Relaxed structures from a DFT study of these cases:
- interstitial C in Cu2Al3 (P-3m1)
- interstitial C next to a vacancy of Al in Cu2Al3 (P-3m1)
- C at a vacancy of Cu near Cu on Al's site in Cu2Al3 (P-3m1)
- off-center C on Cu's site in Cu2Al3 (P-3m1)

They can include metastable forms and reference structures, such as a clean host or a free molecule. Learned potentials proposed many of the starting structures, and made any amorphous part.

A periodic cell (Al108CCu72), relaxed in r2SCAN:
181
Lattice="0 0 14.9769 0 14.2101 4.9923 -12.3063 7.105 -4.9923" pbc="T T T"
Al -10.217 5.899 -3.219
Al -12.281 9.383 -3.179
Al -8.187 4.727 -1.745
Al -10.222 8.287 -1.722
Cu -4.136 2.388 -0.844
Cu -10.237 5.91 -0.781
Cu -6.15 5.932 -0.803
Cu -8.189 9.481 -0.791
Cu -10.271 13.015 -0.802
Cu -12.303 16.58 -0.782
Cu -12.25 9.499 -0.675
Al -6.174 3.565 0.001
Al -12.277 7.088 0.044
Al -8.2 7.114 0.005
Al -10.225 10.666 0.035
Al -0.099 0.057 0.176
Cu -2.311 1.334 0.504
Cu -8.226 4.749 0.802
Cu -4.142 4.78 0.782
Cu -10.24 8.293 0.833
Cu -6.155 8.31 0.794
Cu -12.304 11.832 0.798
Cu -8.2 11.847 0.797
Cu -10.262 15.389 0.795
Cu -12.284 18.915 0.778
Al -4.188 2.418 1.711
Al -6.176 5.941 1.746
Al -2.053 5.899 1.738
Al -4.09 9.465 1.748
Al -10.258 13.028 1.748
Al -6.154 13.022 1.733
Al -8.212 16.572 1.741
C -1.068 0.617 1.839
Al -10.264 5.926 1.772
Al -12.289 9.476 1.803
Al -8.194 9.478 1.763
Al -0.02 4.682 3.249
Al -4.115 4.755 3.227
Al -6.148 8.291 3.245
Al -2.046 8.274 3.243
Al -8.216 11.839 3.241
Al -4.12 11.818 3.235
Al -10.258 15.386 3.242
Al -6.175 15.391 3.222
Al -8.209 4.74 3.252
Al -10.236 8.287 3.27
Al -12.287 18.919 3.27
Al -2.07 1.195 3.366
Cu -4.117 2.377 4.15
Cu -10.25 5.918 4.229
Cu -6.157 5.925 4.193
Cu -2.055 5.905 4.189
Cu -12.297 9.48 4.225
Cu -8.182 9.48 4.215
Cu -4.097 9.457 4.192
Cu -10.265 13.022 4.198
Cu -6.193 13.013 4.17
Cu -2.091 13.01 4.181
Cu -8.213 16.57 4.19
Al -4.187 14.2 4.905
Al -2.047 3.533 4.984
Al -6.16 3.557 4.978
Al -12.3 7.102 5.01
Al -8.198 7.112 5.008
Al -4.099 7.102 4.989
Al -0.007 7.096 4.988
Al -10.241 10.659 5.001
Al -6.123 10.671 5.002
Al -2.05 10.661 4.983
Al -8.224 14.205 4.988
Al -10.261 17.754 4.997
Cu -2.004 1.157 5.834
Cu -8.22 4.746 5.804
Cu -4.1 4.729 5.768
Cu -10.246 8.291 5.803
Cu -6.14 8.304 5.79
Cu -2.052 8.293 5.784
Cu -8.184 11.838 5.789
Cu -12.297 11.852 5.774
Cu -4.049 11.896 5.803
Cu -10.274 15.386 5.787
Cu -6.21 15.408 5.774
Cu -12.303 18.932 5.825
Al -4.084 2.358 6.716
Al -6.149 5.924 6.736
Al -2.054 5.924 6.73
Al -12.289 9.5 6.739
Al -4.082 9.514 6.738
Al -0.001 9.455 6.746
Al -10.242 13.02 6.74
Al -6.135 13.038 6.73
Al -8.233 16.588 6.738
Al -10.277 5.933 6.783
Al -8.2 9.47 6.754
Al -1.96 13.05 6.806
Al -2.039 1.177 8.249
Al -8.216 4.743 8.246
Al -4.101 4.73 8.215
Al -0.006 4.744 8.235
Al -10.272 8.309 8.245
Al -6.142 8.298 8.236
Al -2.058 8.294 8.231
Al -8.189 11.845 8.235
Al -12.295 11.869 8.227
Al -4.064 11.886 8.242
Al -10.254 15.389 8.237
Al -6.175 15.396 8.219
Al -12.295 18.931 8.263
Cu -4.097 2.365 9.167
Cu -6.146 5.917 9.179
Cu -2.066 5.926 9.174
Cu -10.311 5.953 9.248
Cu -8.204 9.469 9.203
Cu -4.101 9.492 9.183
Cu 0.001 9.456 9.193
Cu -10.239 13.029 9.184
Cu -6.141 13.038 9.181
Cu -12.301 16.556 9.207
Cu -8.21 16.58 9.185
Cu -2.045 12.964 9.309
Al -6.147 3.549 9.975
Al -2.052 3.562 9.977
Al -8.194 7.093 9.978
Al -4.106 7.118 9.974
Al -0.01 7.101 9.973
Al -2.043 10.628 10.02
Al -10.258 10.654 9.975
Al -6.149 10.668 9.981
Al -12.303 14.178 9.995
Al -8.2 14.209 9.982
Al -4.083 14.216 9.976
Al -10.259 17.754 10
Cu -2.051 1.184 10.75
Cu -8.188 4.728 10.785
Cu -4.102 4.751 10.756
Cu -10.216 8.286 10.762
Cu -6.152 8.298 10.78
Cu -2.054 8.283 10.781
Cu -8.208 11.841 10.776
Cu -4.092 11.844 10.783
Cu -10.262 15.375 10.782
Cu -6.145 15.396 10.76
Cu -12.303 18.938 10.795
Al -4.111 2.373 11.703
Al -6.152 5.93 11.726
Al -2.048 5.924 11.718
Al -8.189 9.483 11.739
Al -4.106 9.475 11.733
Al 0.001 9.462 11.748
Al -10.28 12.988 11.731
Al -6.157 13.026 11.723
Al -12.301 16.577 11.747
Al -8.205 16.573 11.729
Al -2.045 13.01 11.788
Al -2.019 1.166 13.141
Al -4.11 4.758 13.207
Al -6.147 8.295 13.226
Al -2.055 8.301 13.226
Al -8.212 11.846 13.223
Al -4.112 11.843 13.227
Al -10.257 15.38 13.228
Al -6.147 15.397 13.207
Cu -0.006 2.411 14.166
Cu -2.06 5.962 14.155
Cu -4.104 9.484 14.183
Cu -6.165 13.036 14.166
Cu -2.052 13.015 14.21
Cu -8.197 16.574 14.171
Al -2.084 3.631 14.889
Al -4.108 7.125 14.972
Al -2.045 10.645 14.986
Al -6.155 10.668 14.965
Al -8.218 14.207 14.966
Al -4.111 14.206 14.97
Al -10.24 17.759 14.97
Cu -6.166 15.387 15.749
Cu -0.021 4.663 15.787
Cu -2.037 8.273 15.774
Cu -4.106 11.828 15.758
Al -2.066 12.998 16.724
Al -0.026 11.846 18.23

A periodic cell (Al108CCu72), relaxed in r2SCAN:
181
Lattice="0 0 14.9769 0 14.2101 4.9923 -12.3063 7.105 -4.9923" pbc="T T T"
Al -10.277 8.211 -1.827
Cu -6.137 5.924 -0.795
Cu -8.245 9.462 -0.811
Cu -10.236 13.077 -0.787
Al -6.142 3.55 0.012
Al -8.191 7.105 0.003
Al -10.227 10.694 0.022
Al -6.166 10.651 -0.002
Cu -4.093 4.744 0.796
Cu -10.238 8.29 0.768
Cu -6.139 8.287 0.797
Cu -8.194 11.858 0.799
Cu -10.252 15.402 0.8
Al 0 0.117 0.985
Al -4.07 2.371 1.739
Al 0 2.634 1.732
Al -10.249 5.936 1.745
Al -6.147 5.92 1.748
Al -8.196 9.471 1.741
Al -6.152 13.023 1.748
Al -2.078 5.964 1.754
Al -4.109 9.482 1.753
Al -10.253 13.031 1.757
Al -8.197 16.557 1.751
Al -10.12 20.035 1.758
C 0 1.027 2.904
Al -4.091 4.734 3.243
Al -10.245 8.289 3.22
Al -6.153 8.285 3.241
Al -2.06 8.324 3.247
Al -8.207 11.835 3.244
Al -4.092 11.847 3.243
Al -10.255 15.391 3.249
Al -6.153 15.388 3.241
Al 0 4.888 3.261
Al -8.137 18.906 3.252
Cu -4.061 2.357 4.181
Cu -10.252 5.923 4.195
Cu -6.147 5.911 4.195
Cu -2.071 5.972 4.206
Cu -8.208 9.464 4.193
Cu -4.114 9.494 4.203
Cu 0 9.477 4.192
Cu -10.253 13.019 4.205
Cu -6.167 13.013 4.187
Cu -1.99 13.068 4.234
Cu -8.194 16.563 4.2
Cu -4.103 16.574 4.189
Cu -10.206 20.079 4.227
Cu 0 2.596 4.284
Al 0 0.076 4.746
Al -4.137 14.177 4.938
Al -6.14 3.546 4.991
Al -2.079 3.589 5.014
Al -8.2 7.097 4.987
Al -4.112 7.121 4.992
Al 0 7.123 5.012
Al -6.178 10.649 4.991
Al -10.259 10.653 4.992
Al -2.051 10.675 4.976
Al -8.206 14.208 4.995
Al -10.254 17.739 4.998
Cu -2.162 15.39 5.642
Cu -8.201 4.736 5.79
Cu -4.113 4.753 5.791
Cu 0 4.753 5.812
Cu -10.248 8.283 5.751
Cu -6.16 8.282 5.785
Cu -2.055 8.297 5.792
Cu -8.219 11.847 5.792
Cu -4.151 11.806 5.78
Cu 0 11.885 5.774
Cu -10.259 15.387 5.797
Cu -6.152 15.396 5.79
Cu -8.21 18.945 5.783
Al 0 2.326 6.732
Al -6.154 5.918 6.74
Al -2.053 5.926 6.749
Al -8.203 9.473 6.735
Al -4.11 9.452 6.743
Al 0 9.486 6.736
Al -2.186 12.93 6.75
Al -6.17 13.033 6.739
Al -8.199 16.572 6.744
Al -10.269 13.023 6.752
Al -8.214 4.742 8.235
Al -4.099 4.73 8.236
Al 0 4.722 8.246
Al -10.249 8.283 8.187
Al -6.153 8.283 8.233
Al -2.052 8.286 8.241
Al -8.213 11.843 8.238
Al -4.169 11.801 8.245
Al 0 11.803 8.212
Al -2.03 15.316 8.157
Al -10.253 15.396 8.24
Al -6.123 15.396 8.234
Al -8.206 18.945 8.233
Cu 0 2.358 9.182
Cu -6.139 5.908 9.179
Cu -2.053 5.914 9.197
Cu -10.316 5.963 9.227
Cu -8.203 9.469 9.181
Cu -4.112 9.458 9.192
Cu 0 9.459 9.19
Cu -10.27 13.022 9.194
Cu -6.169 13.029 9.19
Cu -2.1 12.974 9.219
Cu -8.192 16.579 9.191
Al -8.169 7.072 9.93
Al -6.128 3.544 9.983
Al -2.047 3.548 9.984
Al -4.1 7.103 9.987
Al 0 7.09 9.994
Al -2.052 10.634 9.99
Al -10.273 10.657 9.979
Al -6.164 10.655 9.997
Al -8.215 14.213 9.983
Al -4.115 14.21 9.988
Al -10.248 17.774 9.979
Cu -10.145 8.285 10.634
Cu 0 11.891 10.719
Cu -4.087 4.742 10.785
Cu 0 4.715 10.804
Cu -6.155 8.291 10.782
Cu -2.048 8.282 10.789
Cu -8.214 11.849 10.78
Cu -4.097 11.84 10.775
Cu -10.25 15.423 10.789
Cu -6.167 15.393 10.781
Cu -2.068 15.395 10.753
Al 0 2.335 11.749
Al -4.103 2.368 11.727
Al -6.136 5.928 11.732
Al -2.038 5.918 11.745
Al -8.236 9.476 11.724
Al -4.108 9.467 11.736
Al 0 9.485 11.724
Al -6.159 13.025 11.733
Al -2.057 13.041 11.729
Al -10.228 13.07 11.738
Al -8.197 16.587 11.738
Al -4.11 16.576 11.726
Al -10.269 20.129 11.745
Al -4.093 4.738 13.23
Al 0 4.688 13.249
Al -6.183 8.291 13.226
Al -2.054 8.291 13.233
Al -8.216 11.839 13.227
Al -4.1 11.84 13.225
Al 0 11.87 13.192
Al -10.247 15.429 13.232
Al -6.153 15.39 13.226
Al -2.061 15.394 13.205
Cu 0 2.217 14.248
Cu -2.036 5.917 14.186
Cu -4.114 9.474 14.183
Cu 0 9.511 14.165
Cu -6.159 13.016 14.18
Cu -2.055 13.028 14.18
Cu -8.193 16.599 14.187
Cu -4.099 16.569 14.178
Al -2.033 3.552 14.971
Al -4.091 7.108 14.976
Al 0 7.156 14.964
Al -2.058 10.669 14.971
Al -8.195 14.226 14.977
Al -4.106 14.202 14.972
Al 0 14.207 14.953
Al -10.256 17.78 14.961
Cu -2.058 15.388 15.736
Cu 0 4.849 15.77
Cu -2.057 8.318 15.781
Cu -4.105 11.841 15.775
Cu 0 11.842 15.751
Cu -6.146 15.387 15.769
Cu -8.156 18.911 15.765
Al 0 9.495 16.725
Al -2.038 13.024 16.738
Al 0 11.858 18.22
Al -2.057 15.388 18.172

A periodic cell (Al108CCu72), relaxed in r2SCAN:
181
Lattice="0 0 14.9769 0 14.2101 4.9923 -12.3063 7.105 -4.9923" pbc="T T T"
Al -8.208 4.738 -1.74
Al -10.228 8.349 -1.693
Cu -6.172 5.937 -0.798
Cu -8.184 9.483 -0.789
Cu -10.259 13.004 -0.812
Cu -12.3 16.522 -0.827
Cu -12.262 9.514 -0.679
Al -6.18 3.567 -0.002
Al -8.226 7.105 0.001
Al -4.094 7.068 -0.007
Al -10.235 10.672 0.042
Al -10.295 17.78 -0.015
Al -12.302 7.122 0.13
Al -2.113 3.163 0.209
Cu -8.21 4.74 0.813
Cu -4.075 4.675 0.771
Cu -10.249 8.315 0.847
Cu -6.151 8.273 0.78
Cu -12.297 11.859 0.829
Cu -8.193 11.852 0.788
Cu -10.272 15.42 0.78
C -2.213 1.644 1.643
Al -6.142 5.903 1.743
Al -4.095 9.446 1.734
Al -6.139 13.028 1.743
Al -8.225 16.587 1.737
Al -10.161 20.065 1.722
Al -0.227 2.245 1.791
Al -10.251 5.924 1.759
Al -2.058 5.879 1.755
Al -12.292 9.502 1.827
Al -8.186 9.479 1.761
Al -10.251 13.048 1.751
Cu -12.175 21.156 2.556
Al -0.009 4.67 3.247
Al -6.15 8.273 3.23
Al -2.047 8.263 3.229
Al -8.2 11.849 3.238
Al -4.107 11.789 3.233
Al -10.274 15.4 3.231
Al -6.22 15.407 3.212
Al -4.112 4.713 3.255
Al -10.234 8.295 3.275
Al -12.304 11.868 3.268
Al -2.077 1.346 3.544
Cu -4.202 16.614 4.138
Cu -6.161 5.918 4.189
Cu -2.053 5.903 4.203
Cu -4.094 9.427 4.174
Cu -8.17 9.488 4.208
Cu -10.242 13.041 4.203
Cu -6.162 13.021 4.176
Cu -2.066 12.986 4.2
Cu -8.236 16.586 4.187
Cu -10.279 20.133 4.183
Cu -4.19 2.428 4.337
Cu -12.285 9.488 4.251
Al -4.114 14.265 4.758
Al -8.197 7.12 4.99
Al -4.105 7.091 4.985
Al -0.001 7.085 4.976
Al -2.037 10.647 4.995
Al -10.228 10.669 5.012
Al -6.098 10.688 4.988
Al -8.181 14.225 4.998
Al -10.27 17.774 4.993
Al -2.057 3.574 5.122
Cu -4.131 4.745 5.818
Cu -8.234 4.757 5.792
Cu -10.244 8.296 5.797
Cu -6.128 8.332 5.774
Cu -2.057 8.281 5.777
Cu -12.291 11.841 5.792
Cu -8.165 11.855 5.78
Cu -0.045 11.932 5.816
Cu -4.013 11.992 5.779
Cu -10.246 15.394 5.776
Cu -6.093 15.407 5.784
Cu -12.304 18.944 5.83
Cu -2.047 1.205 5.951
Al -2.173 13.74 6.594
Al -6.168 5.957 6.748
Al -8.182 9.493 6.737
Al -0.028 9.505 6.716
Al -4.063 9.568 6.722
Al -10.236 13.019 6.742
Al -6.101 13.053 6.73
Al -8.18 16.58 6.736
Al -4.114 2.375 6.818
Al -2.06 5.932 6.759
Al -12.29 9.477 6.764
Al -4.091 16.532 6.811
Al -8.218 4.749 8.232
Al -6.106 8.328 8.219
Al -2.057 8.28 8.231
Al -12.273 11.837 8.238
Al -8.159 11.861 8.225
Al -3.994 11.928 8.21
Al -10.246 15.387 8.224
Al -8.207 18.943 8.241
Al -4.123 4.757 8.251
Al -10.207 8.314 8.253
Al -0.025 11.722 8.267
Al -6.139 15.408 8.251
Cu -1.989 13.104 9.076
Cu -2.065 5.92 9.216
Cu -6.174 5.955 9.197
Cu -0.009 9.428 9.202
Cu -12.258 9.502 9.186
Cu -8.15 9.5 9.168
Cu -4.069 9.512 9.176
Cu -10.214 13.028 9.18
Cu -6.107 13.043 9.187
Cu -8.208 16.572 9.181
Cu -10.258 20.125 9.208
Al -2.052 3.548 10.015
Al -6.165 3.564 9.98
Al -8.249 7.133 9.982
Al -4.113 7.128 9.986
Al 0 7.091 10.004
Al -10.24 10.644 9.986
Al -6.132 10.675 9.962
Al -2.043 10.712 9.96
Al -8.185 14.207 9.983
Al -4.065 14.226 10.014
Al -10.267 17.745 9.982
Al -6.205 17.789 10.039
Cu -2.051 1.186 10.85
Cu -8.19 4.73 10.765
Cu -4.109 4.756 10.766
Cu -10.367 8.275 10.829
Cu -6.191 8.294 10.769
Cu -2.054 8.293 10.776
Cu -8.208 11.834 10.772
Cu -4.114 11.847 10.782
Cu -10.268 15.355 10.761
Cu -6.15 15.403 10.794
Al -6.154 5.928 11.732
Al -8.263 9.463 11.72
Al -4.116 9.474 11.725
Al -0.001 9.469 11.744
Al -10.299 12.974 11.718
Al -6.162 13.023 11.735
Al -2.061 13.017 11.731
Al -8.229 16.578 11.732
Al -10.276 20.142 11.743
Al -2.047 5.889 11.764
Al -4.13 4.736 13.215
Al -6.165 8.296 13.216
Al -2.056 8.253 13.228
Al -8.201 11.838 13.218
Al -4.107 11.836 13.228
Al -10.255 15.355 13.206
Al -6.176 15.393 13.23
Al -2.055 1.197 13.315
Al -0.001 11.826 13.25
Al -2.048 15.39 13.321
Cu -2.056 5.817 14.223
Cu -0.003 9.427 14.186
Cu -4.101 9.454 14.172
Cu -6.155 13.024 14.185
Cu -2.052 13.003 14.2
Cu -8.229 16.584 14.18
Cu -4.124 16.587 14.22
Cu -10.273 20.136 14.172
Al -0.052 0.033 14.865
Al -0.009 7.033 14.973
Al -2.047 10.636 14.982
Al -6.143 10.651 14.975
Al -8.221 14.211 14.961
Al -4.097 14.207 15.002
Al -0.005 14.209 15.013
Cu -6.174 15.393 15.744
Cu -0.088 4.608 15.754
Cu -2.044 8.256 15.759
Cu -4.1 11.826 15.763
Cu -0.003 11.831 15.783
Al 0 9.448 16.714
Al -2.058 13.014 16.739
Al -4.13 16.584 16.717
Al -0.007 11.796 18.237

A periodic cell (Al108CCu72), relaxed in r2SCAN:
181
Lattice="0 0 14.9769 0 14.2101 4.9923 -12.3063 7.105 -4.9923" pbc="T T T"
Al -10.147 5.858 -3.273
Cu -12.125 7 -2.416
Al -8.209 4.739 -1.741
Al -10.188 8.366 -1.706
Cu -4.22 2.436 -0.908
Cu -10.276 5.933 -0.814
Cu -6.172 5.941 -0.804
Cu -8.172 9.494 -0.782
Cu -10.274 12.987 -0.814
Cu -12.304 16.526 -0.817
Al -6.184 3.57 -0.013
Al -8.222 7.108 0.001
Al -4.093 7.068 -0.003
Al -10.266 10.647 0.009
Al -6.137 10.659 0.011
Al -8.228 14.205 -0.009
Al -10.291 17.778 -0.011
Al -12.303 7.103 0.146
Al -2.169 3.126 0.182
Cu -8.21 4.74 0.814
Cu -4.074 4.677 0.771
Cu -10.247 8.304 0.843
Cu -6.147 8.28 0.781
Cu -8.194 11.847 0.797
Cu -10.273 15.417 0.784
C -2.459 1.42 1.562
Al -0.332 2.159 1.727
Al -6.147 5.907 1.74
Al -4.089 9.461 1.743
Al -10.255 13.036 1.744
Al -8.213 16.577 1.742
Al -10.253 5.919 1.757
Al -2.058 5.878 1.752
Al -12.299 9.495 1.783
Al -8.193 9.481 1.764
Al -6.12 13.036 1.772
Al -4.192 2.42 1.88
Al -0.025 4.628 3.227
Al -8.204 4.737 3.248
Al -6.144 8.283 3.229
Al -2.046 8.254 3.232
Al -4.083 11.813 3.245
Al -8.171 11.866 3.248
Al -10.267 15.396 3.232
Al -6.186 15.408 3.215
Al -4.111 4.749 3.266
Al -10.235 8.298 3.271
Al -12.305 11.859 3.253
Al -2.167 1.251 3.487
Cu -0.008 2.334 4.213
Cu -10.252 5.919 4.215
Cu -6.159 5.929 4.188
Cu -2.047 5.892 4.202
Cu -4.087 9.431 4.179
Cu -12.287 9.485 4.228
Cu -8.16 9.502 4.209
Cu -10.237 13.036 4.194
Cu -2.059 12.993 4.197
Cu -6.07 13.083 4.23
Cu -8.231 16.585 4.189
Cu -4.209 2.43 4.352
Al -8.195 7.128 4.99
Al -4.1 7.097 4.996
Al -0.004 7.086 4.977
Al -10.231 10.665 5.001
Al -6.083 10.717 4.986
Al -2.04 10.661 4.998
Al -12.3 14.195 5.003
Al -8.167 14.22 4.989
Al -10.267 17.777 4.993
Al -2.062 3.544 5.064
Al -6.215 3.588 5.052
Al -3.791 14.525 5.175
Cu -4.125 4.742 5.812
Cu -0.005 4.747 5.797
Cu -8.242 4.759 5.793
Cu -10.247 8.296 5.799
Cu -6.126 8.343 5.77
Cu -2.054 8.296 5.78
Cu -12.292 11.839 5.785
Cu -8.172 11.851 5.778
Cu -0.03 11.919 5.821
Cu -4.018 12.051 5.768
Cu -10.244 15.394 5.773
Cu -6.087 15.4 5.763
Cu -2.055 1.186 5.922
Al -6.17 5.959 6.742
Al -8.184 9.491 6.736
Al -0.021 9.507 6.724
Al -4.071 9.573 6.721
Al -10.238 13.021 6.735
Al -6.119 13.053 6.744
Al -2.036 13.418 6.719
Al -8.189 16.58 6.733
Al -4.113 2.374 6.815
Al -10.277 5.934 6.753
Al -2.058 5.933 6.751
Al -12.292 9.48 6.755
Al -8.218 4.745 8.232
Al -4.119 4.76 8.24
Al -6.112 8.324 8.216
Al -2.055 8.286 8.231
Al -12.272 11.84 8.237
Al -8.172 11.855 8.225
Al -4.02 11.917 8.219
Al -10.246 15.39 8.222
Al -2.043 1.18 8.308
Al -10.214 8.315 8.253
Al -0.033 11.745 8.278
Al -6.168 15.396 8.259
Al -12.304 18.924 8.263
Cu -4.119 2.378 9.213
Cu -10.27 5.929 9.183
Cu -6.17 5.95 9.19
Cu -2.058 5.922 9.207
Cu -0.002 9.435 9.202
Cu -12.282 9.497 9.19
Cu -8.157 9.497 9.167
Cu -4.078 9.509 9.171
Cu -10.211 13.034 9.171
Cu -6.126 13.037 9.194
Cu -2.026 13.05 9.205
Cu -8.214 16.579 9.18
Al 0 0 10.014
Al -2.049 3.549 9.999
Al -6.165 3.56 9.97
Al -8.236 7.128 9.974
Al -4.11 7.128 9.976
Al -10.253 10.647 9.99
Al -6.139 10.671 9.969
Al -2.047 10.673 9.993
Al -8.196 14.212 9.989
Al -10.271 17.743 9.982
Al -4.1 14.224 10.056
Cu -4.109 4.761 10.749
Cu -2.05 1.184 10.822
Cu -8.185 4.725 10.765
Cu -10.337 8.277 10.813
Cu -6.181 8.293 10.768
Cu -2.051 8.278 10.782
Cu -8.212 11.841 10.772
Cu -4.113 11.841 10.789
Cu -0.008 11.828 10.827
Cu -10.288 15.343 10.762
Cu -6.169 15.411 10.805
Al -4.13 2.385 11.696
Al -6.157 5.929 11.727
Al -8.244 9.475 11.717
Al -4.11 9.468 11.729
Al -0.001 9.459 11.748
Al -10.326 12.949 11.713
Al -6.167 13.026 11.744
Al -8.245 16.574 11.735
Al -2.044 5.887 11.757
Al -2.066 13.008 11.768
Al -4.131 4.758 13.2
Al -2.055 8.248 13.233
Al -6.161 8.298 13.216
Al -8.204 11.847 13.223
Al -4.116 11.832 13.238
Al -10.265 15.341 13.209
Al -6.182 15.398 13.232
Al -2.058 1.188 13.264
Cu -2.059 5.82 14.214
Cu -0.003 9.42 14.193
Cu -4.101 9.453 14.179
Cu -6.158 13.031 14.2
Cu -2.051 13.003 14.212
Cu -8.237 16.578 14.182
Al -0.053 0.031 14.871
Al -0.016 7.015 14.971
Al -2.046 10.633 14.985
Al -4.098 14.21 14.991
Cu -6.177 15.388 15.741
Cu -0.139 4.56 15.752
Cu -2.043 8.257 15.763
Cu -4.093 11.83 15.77
Cu -0.002 11.831 15.784
Al -0.006 9.447 16.721
Al -2.05 13.01 16.739
Al -0.002 11.793 18.237

A periodic cell (Al108CCu72), relaxed in r2SCAN:
181
Lattice="0 0 14.9769 0 14.2101 4.9923 -12.3063 7.105 -4.9923" pbc="T T T"
Al -8.211 4.741 -1.743
Al -10.275 8.329 -1.706
Al -12.292 11.907 -1.703
Cu -6.17 5.94 -0.79
Cu -8.21 9.47 -0.802
Cu -10.233 13.034 -0.795
Cu -12.295 16.526 -0.827
Cu -12.26 9.547 -0.629
Al -6.167 3.559 -0.005
Al -8.23 7.102 0.002
Al -12.3 14.2 0.011
Al -2.05 3.322 0.109
Al -10.225 10.689 0.055
Al -0.956 0.552 0.477
Cu -4.091 4.723 0.763
Cu -10.248 8.32 0.837
Cu -6.158 8.281 0.783
Cu -12.295 11.856 0.849
Cu -8.182 11.858 0.801
Cu -10.247 15.405 0.781
Cu -12.289 19.06 0.762
C -1.999 1.944 1.579
Al -6.149 5.913 1.747
Al -4.103 9.467 1.74
Al -6.137 13.04 1.748
Al -8.209 16.59 1.74
Al -10.166 20.065 1.725
Al -3.954 2.358 1.769
Al -10.25 5.922 1.753
Al -2.06 5.924 1.757
Al -12.3 9.503 1.828
Al -8.189 9.48 1.757
Al -10.237 13.04 1.765
Al -0.081 2.541 1.91
Cu -12.228 21.114 2.587
Al -4.109 4.716 3.244
Al -6.151 8.279 3.235
Al -2.05 8.276 3.231
Al -8.181 11.85 3.249
Al -4.102 11.829 3.226
Al -10.254 15.387 3.232
Al -6.194 15.405 3.226
Al -10.236 8.292 3.265
Al -12.295 11.872 3.278
Al -12.261 18.775 3.27
Al -2.011 1.18 3.364
Cu -4.185 16.603 4.147
Cu -6.157 5.914 4.194
Cu -2.064 5.931 4.207
Cu -12.295 9.485 4.238
Cu -8.185 9.476 4.206
Cu -4.1 9.463 4.184
Cu -10.222 13.039 4.219
Cu -6.123 13.044 4.195
Cu -2.052 12.995 4.195
Cu -12.303 16.513 4.196
Cu -8.238 16.594 4.184
Cu -10.285 20.126 4.188
Cu -4.121 2.392 4.28
Al -3.996 14.247 4.944
Al -6.171 3.562 5.02
Al -2.051 3.578 5.039
Al -8.204 7.106 4.991
Al -4.114 7.104 4.99
Al -2.016 10.634 4.957
Al -10.236 10.666 5.006
Al -6.146 10.667 4.978
Al -12.297 14.19 5.01
Al -8.155 14.232 4.993
Al -10.263 17.765 5.015
Al 0 0.023 5.122
Cu -8.216 4.748 5.792
Cu -4.119 4.747 5.809
Cu -10.242 8.292 5.788
Cu -6.159 8.303 5.779
Cu -2.054 8.272 5.782
Cu -12.296 11.84 5.797
Cu -4.113 11.842 5.757
Cu -8.189 11.863 5.787
Cu -10.226 15.387 5.781
Cu -6.021 15.394 5.79
Cu -8.201 18.942 5.802
Cu -2.055 1.233 5.857
Al -12.282 9.469 6.739
Al -8.205 9.488 6.744
Al -4.091 9.475 6.728
Al -0.003 9.467 6.704
Al -6.127 13.045 6.733
Al -12.3 16.57 6.75
Al -8.135 16.566 6.734
Al -4.112 2.379 6.783
Al -10.275 5.937 6.763
Al -6.169 5.939 6.751
Al -2.058 5.915 6.763
Al -2.078 12.749 6.771
Al -10.246 13.02 6.756
Al -8.228 4.751 8.237
Al -6.137 8.311 8.224
Al -2.053 8.272 8.233
Al -12.285 11.828 8.24
Al -4.121 11.834 8.244
Al -8.171 11.862 8.232
Al -10.235 15.39 8.232
Al -6.086 15.416 8.233
Al -8.204 18.936 8.24
Al -2.057 1.195 8.272
Al -4.124 4.756 8.251
Al -10.233 8.301 8.268
Cu -12.255 9.487 9.136
Cu -2.067 5.923 9.223
Cu -6.197 5.958 9.205
Cu -8.148 9.514 9.167
Cu -4.086 9.481 9.179
Cu -10.242 13.01 9.204
Cu -2.015 13.002 9.176
Cu -6.122 13.051 9.185
Cu -12.303 16.561 9.193
Cu -8.189 16.566 9.181
Cu -10.26 20.125 9.204
Al -0.002 0.001 9.992
Al -6.158 3.568 9.971
Al -2.055 3.553 10.01
Al -4.13 7.117 9.987
Al -8.318 7.154 9.992
Al -10.262 10.598 9.993
Al -6.143 10.67 9.989
Al -2.04 10.65 9.981
Al -8.193 14.2 9.98
Al -4.063 14.215 9.979
Al -10.251 17.755 9.983
Cu -8.178 4.74 10.76
Cu -4.105 4.755 10.777
Cu -10.64 8.171 10.797
Cu -6.227 8.286 10.769
Cu -2.058 8.267 10.787
Cu -8.228 11.813 10.775
Cu -4.1 11.839 10.785
Cu -0.007 11.836 10.812
Cu -10.248 15.391 10.769
Cu -6.145 15.388 10.775
Cu -12.303 18.942 10.773
Al -6.156 5.929 11.737
Al -8.334 9.43 11.708
Al -4.129 9.461 11.728
Al -10.246 13.028 11.732
Al -6.163 13.01 11.728
Al -2.06 13.036 11.731
Al -12.302 16.58 11.728
Al -8.205 16.585 11.73
Al -2.048 5.891 11.771
Al -2.102 1.231 13.21
Al -4.13 4.741 13.222
Al -6.18 8.302 13.216
Al -2.056 8.266 13.234
Al -8.201 11.822 13.22
Al -4.103 11.834 13.223
Al -0.003 11.831 13.237
Al -10.246 15.387 13.212
Al -6.165 15.385 13.22
Cu -2.055 5.844 14.23
Cu -4.106 9.464 14.175
Cu -6.153 13.015 14.179
Cu -2.053 13.023 14.182
Cu -8.214 16.585 14.179
Cu -4.12 16.586 14.2
Cu -10.294 20.142 14.196
Al -4.099 7.096 14.969
Al -0.002 7.095 14.971
Al -6.155 10.649 14.97
Al -2.05 10.654 14.973
Al -8.199 14.215 14.963
Al -4.104 14.209 14.981
Al -10.284 17.784 14.959
Cu -0.005 4.751 15.75
Cu -6.165 15.401 15.748
Cu -2.05 8.288 15.767
Cu -4.105 11.836 15.756
Cu -2.058 15.395 15.78
Al -2.048 13.022 16.725
Al -4.145 16.597 16.71
Al 0.001 11.832 18.229
